Computed values

HSE predicts that a Tc-on-Al substitution in alpha-Al$_{2}$O$_{3}$ (charge +2, spin 1, about C1 symmetry, nucleus: Al with 6 O at 1.81 to 2.04 Å, 2.89 Å from the atom with the most spin) (remark: the isotropic part lacks core polarization) has an isotropic ²⁷Al hyperfine coupling a of 8.46 MHz and an axial ²⁷Al hyperfine coupling b (A∥ = a + 2b) of 1.06 MHz.
PBEsol ΔSCF on r2SCAN+rVV10 geometries gives an Al atom (bonded to 3 Cl, and to O of the surface) of intact adsorbed AlCl3 on β-Si$_{3}$N$_{4}$(0001) (6.0 OH/nm², 6.0 NH/nm²) (coverage 0.67 × 10¹⁴ cm⁻²) (remark: its lab check passed, but had no case like this; the surface is metastable, as it has a lower form; its calibration, in a metal, may not carry over; a bond of the surface opens) a core-level Al 2p3/2 binding energy (from the vacuum level of the adsorbate-free surface, calibrated to one measured line) of 80.12 eV.
r2SCAN+rVV10 gives a free-standing HfO$_{2}$ slab (parent phase: polar orthorhombic Pca21, orientation: (111), cation layers: 6) (polar axis c, with 1 × (OH⁻ added on the positive face and H⁺ added on the negative face), doped with 1 Al for Hf and 1 interstitial H per 45 Å² cell, dopants in the outermost cation layer at the polarization's positive face) (remark: this method missed its lab check) a segregation energy from the film's middle (negative if favorable) of -1.446 eV per Al.
r2SCAN+rVV10 predicts that Ruddlesden-Popper Sr4Ti3O10 with 2 Zr for Ti in 2 formula units (lowest arrangement found, stress-free, space group P21/c) (remark: not checked against measurements; the Ruddlesden-Popper cell can't hold tilts that may lower it) has an effective coordination number of Ti of 5.9, a largest displacement of Ti from its ideal site of 0.14 Å, a mean bond length of Zr of 2.068 Å, a shortest bond of Zr of 2.050 Å, an effective coordination number of Zr of 6 and a largest displacement of Zr from its ideal site of 0.00 Å.
harmonic transition-state theory on rev-vdW-DF2 gives H elimination from adsorbed Ru(dmpd)2, Ru(dmpd)2* → Ru(CH$_{3}$C(CH$_{2}$)CHC(CH$_{2}$)CH$_{2}$)(dmpd)* + H*, on Ru(10$\bar{1}$5) at a NH precoverage of 5.9 nm⁻² (1.69 nm² cell, dmpd: 2,4-dimethylpentadienyl) (remark: this method missed its lab check on clean surfaces' barriers; the layer rearranges into a higher form than its reference, and a lower one may exist; the search may have missed a lower arrangement of the layer; may be too fast, as any rise to the separated fragments isn't counted) a log10 of the forward rate constant in s⁻¹ (200 °C) of 8.4, a log10 of the forward rate constant in s⁻¹ (300 °C) of 9.2, a log10 of the forward rate constant in s⁻¹ (400 °C) of 9.8 and a log10 of the reaction probability per collision from the gas (300 °C, if the layer doesn't block it) of 0.0.
r2SCAN ΔSCF on r2SCAN+rVV10 geometries gives a surface Cu atom (bonded to H and 7 Cu, and to Si of the adsorbate; 0.1 Å above the adsorbate-free surface's top heavy atom; one of 3 alike) beside the adsorbed product of the step SiH4 → SiH3* + H* on bare Cu(110) (coverage 0.93 per nm²) (remark: its lab check passed, but had no case like this; the product may have lower forms) a core-level Cu 2p3/2 binding energy (from the Fermi level, calibrated to one measured line) of 933.03 eV, a core-level Cu 2p3/2 binding-energy shift (relative to the substrate's own line) of 0.23 eV, an initial-state part of the Cu 2p3/2 shift (relative to the substrate's own line) of 0.18 eV and a final-state (screening) part of the Cu 2p3/2 shift (relative to the substrate's own line) of 0.05 eV.
r²SCAN gives substitutional Be on the Ga site at the As core of the vacancy Frank partial in GaAs [F$\bar{4}$3m] (b = 1/3⟨111⟩, line direction ⟨110⟩, stacking fault on (111), lowest-energy core structure found, one defect per 16.0 Å of dislocation line) (remark: this method missed its lab check in Si; includes the potential of a charged line, which depends on the cell) a binding energy to the dislocation (positive if they attract, Fermi level 0.09 eV above the valence band) of 0.66 eV and a binding energy to the dislocation (positive if they attract, Fermi level 0.85 eV above the valence band) of 0.04 eV.
B3LYP-D4/C-PCM gives wet-chemical Si-H bond oxidation by aqueous H$_{2}$SO$_{5}$ in a Si(GeH$_{3}$)$_{3}$-H cluster representing SiGe (one-step oxidation by 1 molar preassociated etchant with 3 added explicit waters) (remark: this method missed its lab check; B3LYP-D4 and ωB97M-V disagree, so the saddle may be misplaced) a Gibbs energy rise at 25 °C (between the two points that set ωB97M-V's barrier) of 98.9 kJ/mol.
r²SCAN predicts that an O atom (bonded to 3 Zn; 3.44 Å from the defect) at interstitial H (charge +1; as a hydroxyl; nearest metals Zn at 2.4 Å, Zn at 2.5 Å, Zn at 2.5 Å, Zn at 2.6 Å and In at 2.7 Å) in amorphous indium-zinc oxide (1:5 In:Zn) (remark: such values missed their lab check; a learned potential made the glass) has a quadrupole coupling C_Q of ¹⁷O of 4.44 MHz and a field-gradient asymmetry η of 0.84.
GGA-PBEsol gives diffusion of the interstitial C along the Σ11 (113)[1-10] symmetric tilt grain boundary in fluorite CoSi2 (remark: not checked against measurements; the defect's lowest form includes an antisite, and might come apart; some host atoms leave their sites in the lowest form) a migration barrier in the easiest direction minus the bulk's of -0.39 eV and a migration barrier in the easiest direction minus the bulk's, plus the segregation energy of -1.08 eV.
ωB97M-V/SMD//B3LYP-D4 predicts that the aqueous cleavage of the Si-O bond of Si(OSiH3)2(O⁻)-OSiH3 (a cluster model of SiO2 in an alkali) by H3PO4 (plus 3 explicit H2O, etchant conc. 1 M, proceeding associatively) (remark: this method missed its lab check; the change with temperature is unreliable) has a Gibbs energy barrier at 80 °C (largest rise from the reactants or any minimum reached first) of 55.0 kJ/mol, a log10 of the Eyring rate per bond in s⁻¹ (80 °C, 1 mol/L of etchant) of 4.7, a Gibbs energy barrier at 160 °C (largest rise from the reactants or any minimum reached first) of 57.0 kJ/mol and a log10 of the Eyring rate per bond in s⁻¹ (160 °C, 1 mol/L of etchant) of 6.1.
RPBE//rev-vdW-DF2 predicts that the reaction Rh(EtCp)(cod)* → Rh(cyclo[C(CHCH3)CHCHCHCH])(cod)* + H* on Rh(211) (cod: 1,5-cyclooctadiene) (remark: this method puts whole depositions too far uphill; an adsorbate's ring lies on the surface, and has nearly left its metal; a bond is so stretched that an adsorbate may be little more than its pieces) has a reaction energy (each species adsorbed separately) of -1.18 eV.
r2SCAN+rVV10 predicts that a shorted capacitor of tetragonal (P4mm) PbZr0.5Ti0.5O3 (001) between Cr(001) electrodes (17 cation planes thick, ending in PbO, ordered alloy, bcc Cr strained to fit the film, abrupt single-domain model, planes counted from the interface that the polarization points away from) (remark: not checked against measurements) has a density of states at the Fermi level in cation plane 13 of 0.00054 per eV per cation, a density of states at the Fermi level in cation plane 14 of 0.0019 per eV per cation, a density of states at the Fermi level in cation plane 15 of 0.011 per eV per cation, a density of states at the Fermi level in cation plane 16 of 0.28 per eV per cation and a density of states at the Fermi level in cation plane 17 of 0.16 per eV per cation.
r2SCAN ΔSCF on HSE06 geometries predicts that an added In atom (bonded to 5 O at 2.01 to 2.13 Å; 5.1 Å into the amorphous Al2O3 from the interface) at In on Al's site (charge 0; 5.1 Å into the amorphous Al2O3 from the interface) in a stack of amorphous Al2O3 on amorphous InGaZnO4 (remark: atoms' shifts narrowly missed their lab check; one small model of the interface) has a difference of the In 3d binding energy from that of gaseous InCl3 (the solid's counted on a scale that puts the mean O 1s line of the amorphous Al2O3 at 531 eV, and the gas's from the vacuum level) of -8.92 eV.
r2SCAN with HSE06 band edges predicts that Re on Zn's site in zinc-blende ZnSe [F-43m] (with chemical potentials relative to the elements of 0 eV for Re and 0 eV for Zn) (remark: an unsure finite-size correction; not checked against measurements) has a formation energy with Fermi level at valence band top (charge +3) of 2.47 eV.
ωB97M-V//ωB97X-D3(BJ) gives the gas-phase ion-pair formation e⁻ + HfBr(NMe2)2 → HfBr(NMe2)⁻ + NMe2⁺ (rearranged) + e⁻ (remark: not checked against measurements) a thermochemical threshold energy at 0 K of 8.94 eV.